r2SCAN molecular dynamics run on α-cristobalite SiO2(101) with 4.9 Si–H groups/nm², one impact of a neutral 25 eV Ar atom, normal incidence, aim point 0.1 Å from the highest-lying Si, line–atom distances 0.68 Å (H, 1.3 Å above top) and 0.10 Å (Si, at top), 0 K slab, depth = distance below the highest host atom, negative when above (remark: the total energy wasn't well conserved; one trajectory, not a mean) finished: slab KE at t = 1.2 fs = 0.00 eV, slab KE at t = 7.1 fs = 0.00 eV, slab KE at t = 13 fs = 0.13 eV, slab KE at t = 19.7 fs = 1.49 eV, slab KE at t = 26.2 fs = 1.55 eV, slab KE at t = 31.6 fs = 6.51 eV
r2SCAN molecular dynamics run on (0001) surface of β-Si3N4 bearing 6.0 NH2 and 6.0 NH per nm², with 6.0 NH2 per nm² replaced by Cl, one impact of a neutral 50 eV Ar atom, perpendicular incidence, target point 0.1 Å from the highest Si, line 1.00 Å from Cl lying 1.7 Å above the top and 0.10 Å from Si lying 0.1 Å below the top, substrate at 0 K, depth zero at the host's highest atom and negative above it (remark: one trajectory, not a mean) finished: slab KE at t = 320.9 fs = 6.34 eV